Calculated properties

When calcium magnesium silicide (space group P2_1/m) is calculated with r2SCAN, the b-axis electron effective mass is 0.096 m_0, the m_e* at 6° from [10−1] is 0.87 m_0 and the m_e* at 24° from the (100) plane normal is 1.0 m_0.
We ran r2SCAN on Rb2Pd3ZrS6 (space group Fmmm) and found that its effective electron mass in the c direction is 0.74 m_0, its m_e* along a is 0.75 m_0 and its b-axis electron effective mass is 1.5 m_0.
We ran r2SCAN on Sr2PtSbO6 (space group C2/m) and found that its b-axis electron effective mass is 7.9 m_0, its electron effective mass at 7° from the c axis is 8.3 m_0 and its m_e* at 7° from the (100) plane normal is 37 m_0.
When Y4Ni3MnO12 (space group P-1) is calculated with r2SCAN+U, the electron effective mass m_e* (19° off the b-axis) is 0.38 m_0, the m_e* at 27° from the (100) plane normal is 3.2 m_0 and the electron effective mass at 19° from the c axis is 8.4 m_0.